Calculated properties

Calculations on a sheet of Bi1 Sb1 Se3 in Pmn2_1 (1 layer) with HSE06+D3(BJ) yield a theoretical bandgap of 1.38 eV.
Calculations on the (11-20) surface of Al2PSb in R3m (8.2 Å film) with r²SCAN+D3(BJ)-ATM+SOC yield an electron affinity χ of 4.19 eV.
Calculations on the thortveitite-type manganese pyroarsenate(110) surface (10.4 Å film) with HSE06 (remark: not the ground state) yield a theoretical bandgap of 3.28 eV.
With PBEsol, we obtain for the ordered CoIn0.2Al0.8(101) surface in P4/mmm (11.1 Å film) a surface energy σ of 2.64 J/m^2.
Calculations on Pd substituting for Ca in Ca2Al2O5 in Ima2 (1 in 8) with PBEsol yield a total magnetization of the cell of 2 μ_B and a maximum spin magnetic moment on a single atom of 1.192 μ_B.
With HSE06, we obtain for a (10-10) film of Al2 B6 Mg1 (about 14 Å thick ({11-20} on the underlying hexagonal axes), with Ga for the outermost Al) a density of states N(E) averaged over approximately EF ± 0.2 eV of 0.135 states/eV per atom.
Calculations on Co3 Sn7 in Im-3m with r²SCAN yield a density of states N(E) averaged over approximately EF ± 0.4 eV of 0.417 states/eV per atom.
With WC, we obtain for Li1 Mg1 Pd1 Sn1 in F-43m a density of states N(E) averaged over approximately EF ± 0.4 eV of 0.266 states/eV per atom.
Calculations on the Ir1 O4 Y1(001) surface in P2_1/c (3.6 Å film) with SCAN+rVV10 (remark: doubtful: it includes the strain energy of another functional's geometry) yield a surface energy σ of 1.32 J/m^2.
With LDA, we obtain for substitutional copper on the ruthenium site in P1 Ru2 Si1 Sr1 in I4mm (1 in 10) a density of states N(E) averaged over approximately EF ± 0.4 eV of 0.388 states/eV per atom.
With WC, we obtain for Au1 Cu3 in I4/mmm a density of states N(E) averaged over approximately EF ± 0.4 eV of 0.300 states/eV per atom.
Calculations on Ag11 Sr3 in C2/m with PBEsol yield a density of states N(E) averaged over approximately EF ± 0.4 eV of 0.343 states/eV per atom.
Calculations on Cu3 S1 Te3 V1 in R3m with PET-OMAD-S+D3(BJ) (machine-learned potential) yield a ΔHf of -0.21 eV per atom.
Calculations on a neutral vacancy on the gold sublattice in Au1 Cu2 Pd5 in I4/mmm (32-atom cell, from the pure elements) with r²SCAN+rVV10+SOC yield a formation energy of 1.63 eV.
Calculations on the Cs2 Te3(110) surface in Cmc2_1 (20.6 Å film) with PBEsol yield an electron affinity χ of 3.42 eV.
Calculations on Ti substituting for Zr in Zr2Al3 in Fdd2 (1 in 12) with r²SCAN-L yield a density of states N(E) averaged over approximately EF ± 0.4 eV of 0.578 states/eV per atom.
Calculations on Hf1 Se6 V1 Zr1 in R3 with MACE-MPA-0 (machine-learned potential) (remark: doubtful: it includes the strain energy of another functional's geometry) yield a ΔHf of -1.07 eV per atom.
With r²SCAN+SOC, we obtain for Mo7 Nb4 Pb1 Ti4 in Immm (close pair) a density of states N(E) averaged over approximately EF ± 0.4 eV of 0.938 states/eV per atom.
With PBEsol, we obtain for Mo1 V6 in R-3 a density of states N(E) averaged over approximately EF ± 0.2 eV of 1.431 states/eV per atom, a shear modulus (VRH average) of 51.95 GPa, an E_Hill of 144.0 GPa, an elastic constant C11 of 270.2 GPa, an elastic constant C12 of 172.2 GPa and an elastic constant C13 of 181.3 GPa.
With LDA, we obtain for the Bi1 In1 N2 Sc4(11-20) surface in P-6m2 (8.2 Å film) a theoretical bandgap of 0.00 eV.
Calculations on a neutral N interstitial in Zr4N3 in I4/mmm (35-atom cell, N-rich) with PBEsol yield a formation energy of -4.06 eV.
Calculations on Co2 Ga1 Hf1 in Fm-3m with HSE03 yield a density of states N(E) averaged over approximately EF ± 0.4 eV of 0.659 states/eV per atom, a spin polarisation near the Fermi level of -31.18 % and a maximum spin magnetic moment on a single atom of 1.330 μ_B.
With SCAN, we obtain for Al1 Ni1 Zr1 in P-62m a density of states N(E) averaged over approximately EF ± 0.4 eV of 0.518 states/eV per atom.
With r²SCAN, we obtain for the Br2 I1 Na1(11-20) surface in P6_3/mmc (4.6 Å film) an E_vac − E_VBM of 6.76 eV.